{"formula": "MgLaNO(100) slab", "sg": "Pca21", "case": "8.5 Å film", "xc": "HSE", "calculated band gap [eV]": 2.60}
{"formula": "Sr2PbGe2", "sg": "Cmmm", "xc": "r²SCAN", "calculated band gap [eV]": 0.00}
{"formula": "NiVO4(110) slab", "sg": "C2/c", "case": "9.0 Å film", "xc": "r²SCAN", "calculated band gap [eV]": 0.81}
{"formula": "Mg2CdS3", "sg": "Fdd2", "xc": "HSE", "calculated band gap [eV]": 3.57}
{"formula": "MgLaPd2Al(100) slab", "sg": "P4/nmm", "case": "12.8 Å film", "xc": "r²SCAN", "calculated band gap [eV]": 0.00}
{"formula": "Ru2IrSi3(110) slab", "sg": "P4/mmm", "case": "4.2 Å film", "xc": "HSE", "calculated band gap [eV]": 0.00}
{"formula": "Y3ZnGa3Ge2", "sg": "P-62m", "case": "(10-10) surface, 12.2 Å film", "xc": "r²SCAN", "calculated band gap [eV]": 0.00}
{"formula": "Ta3SiGe4", "sg": "P-43m", "xc": "HSE", "calculated band gap [eV]": 0.00}